DFT results

Crystal & Space group & measured & Method & Remark & E$_{f}$ [eV atom⁻¹] \\
\hline
HgZn$_{4}$S$_{2}$Se$_{3}$ & R3m & - & SG4 & - & -0.54 \\
TaNb$_{3}$W$_{2}$Zn$_{2}$ & I4mm & - & HSE & - & -0.04 \\
Ag$_{2}$SiTe$_{3}$ & C2/c & - & r²SCAN & - & 0.04 \\
AgCaAsO$_{4}$ & I$\bar{4}$ & - & GGA-PBEsol & - & -1.53 \\
CdMn$_{2}$ZrO$_{6}$ & R3 & - & OFR2 & doubtful: it includes the strain energy of another functional's geometry & -2.16 \\
BaWSe$_{4}$ & I4$_{1}$/a & - & r²SCAN & - & -0.99 \\
Li2SnF6 & P-31m & - & GGA-PBEsol & - & -2.76 \\
Ni$_{2}$CuAg$_{5}$ & P2/m & - & r²SCAN & - & 0.22 \\
B3N2Sb & R32 & - & r2SCAN+rVV10 & - & -0.41 \\
Zr5MoN6 & P-3m1 & - & r²SCAN & - & -1.64 \\
NbHfC & P3m1 & - & r²SCAN & - & -0.67 \\
In3Al3P5Bi & Cm & - & PET-OMAD-S+D3(BJ) (machine-learned potential) & - & -0.19 \\
NbNi$_{2}$Mg & P4/mmm & - & GGA-PBEsol & - & -0.13 \\
AlB3Sb3As & Pm & - & DFT-LDA & doubtful: it includes the strain energy of another functional's geometry & 0.34 \\
Ti$_{3}$SiN$_{2}$ & P6$_{3}$/mmc & - & HSE & doubtful: it includes the strain energy of another functional's geometry & -1.47 \\
Hf$_{2}$Ru & P4/mmm & - & HSE & doubtful: it includes the strain energy of another functional's geometry & -0.60 \\
Cu$_{2}$C & Fm$\bar{3}$m & - & r²SCAN & - & 0.86 \\
LaPd2Cd & R-3m & - & HSE & - & -0.83 \\
BaBe$_{2}$P$_{2}$ & I4/mmm & - & GGA-PBEsol & - & -0.76 \\
Ti$_{6}$PdIn & Pm$\bar{3}$ & - & HSE & - & -0.24 \\
Ti2MoC2Si & P3m1 & - & DFT-LDA & doubtful: it includes the strain energy of another functional's geometry & -0.65 \\
CaZnGe & P6$_{3}$/mmc & - & GAM & doubtful: it relaxed to a cell whose proportions differ from the given one's by over 8% & -0.15 \\
AgGaTe2 & I-42d & formation enthalpy = -119.6 kJ/mol (298 K, EMF) & MS-PBEl & doubtful: it includes the strain energy of another functional's geometry & -0.28 \\
LiCaZnF6 & P312 & - & GGA-PBEsol & - & -2.70 \\
MgYPt$_{2}$ & Fm$\bar{3}$m & - & r²SCAN & - & -1.08 \\
Li$_{2}$CaCl$_{2}$Br$_{2}$ & Cmmm & - & DFT-LDA & doubtful: it includes the strain energy of another functional's geometry & -2.10 \\
Hf$_{3}$TiSn$_{8}$ & P422 & - & r²SCAN & - & -0.14 \\
L10 MnRh & P4/mmm & - & MACE-MPA-0 (machine-learned potential) & - & -0.23 \\
MgRh$_{6}$Si$_{4}$ & P$\bar{6}$m2 & - & BLYP & - & -0.67 \\
SbGeSi$_{6}$ & R3 & - & OFR2 & doubtful: it includes the strain energy of another functional's geometry & 0.23 \\
Y3Cu3SiGe2 & P-62m & - & r²SCAN & - & -0.70 \\
MnHfBr$_{6}$ & R$\bar{3}$ & - & GGA-PBEsol & - & -1.24 \\